Simulation summary

Task: estimate the DFT-PBE result for ordered Mg₂TiSi₀.₅Ge₀.₅O₆ (R3).
Answer: crystal density 4.018 g/cm^3, mean nearest-neighbour (NN) spacing 1.895 Å, lattice parameter along the a axis 5.011 Å, lattice constant c 27.68 Å, mean nearest-neighbour (NN) distance of germanium for a coordination number of 6 1.931 Å and mean nearest-neighbour (NN) distance of silicon for a coordination number of 6 1.837 Å

Task: estimate the DFT-PBE result for CaMgF4 (Pmmn).
Answer: crystal density 3.195 g/cm^3, mean nearest-neighbour (NN) spacing 2.165 Å, lattice parameter along the a axis 3.825 Å, length of lattice vector b 5.248 Å, lattice constant c 7.271 Å and mean nearest-neighbour (NN) distance of magnesium for a coordination number of 8 2.219 Å

Q: What does DFT-PBEsol give for Li8SiGeO8 (Amm2)?
A: The crystal density is 2.829 g/cm^3, the mean nearest-neighbour (NN) spacing is 1.808 Å, the lattice parameter along the a axis is 5.961 Å, the length of lattice vector b is 7.664 Å, the lattice constant c is 7.305 Å and the mean nearest-neighbour (NN) distance of germanium for a coordination number of 4 is 1.772 Å.

Q: What does DFT-PBEsol give for rock-salt ZrC?
A: The crystal density is 6.726 g/cm^3, the mean nearest-neighbour (NN) spacing is 2.336 Å and the mean nearest-neighbour (NN) distance of zirconium for a coordination number of 6 is 2.336 Å.
Measurements on it find a density of 6730 kg/m³.